Calculated properties

## BiCu4AsI4 (R3m)
HSE06+D3 results
calculated band gap: 0.86 eV